Computed values

We ran hybrid DFT (HSE06) on a vanadium dopant on a titanium site in tetragonal perovskite BaTiO3 (remark: the perfect host is probably unstable at 0 K; this charge state isn't settled) and found that its V–O nearest-neighbour bond length for charge -3 is 1.99 Å and its magnitude of the V displacement from its lattice site for defect charge -3 is 0.11 Å. We ran hybrid DFT (HSE06) on a vanadium dopant on a tin site in α-SnO and found that its V–O nearest-neighbour bond length for charge +1 is 1.93 Å and its magnitude of the V displacement from its lattice site for defect charge +1 is 0.46 Å. When a vanadium dopant on an aluminum site in YAG (Y3Al5O12) (Wyckoff 16a site, 6-fold coordinated by O, mean neighbour distance 1.92 Å) is calculated with hybrid DFT (HSE06), the V–O nearest-neighbour bond length for charge +2 is 1.87 Å, the magnitude of the V displacement from its lattice site for defect charge +2 is 0.00 Å, the V–O nearest-neighbour bond length for charge +1 is 1.92 Å, the magnitude of the V displacement from its lattice site for defect charge +1 is 0.00 Å, the V–O nearest-neighbour bond length for charge 0 is 1.99 Å and the magnitude of the V displacement from its lattice site for defect charge 0 is 0.00 Å.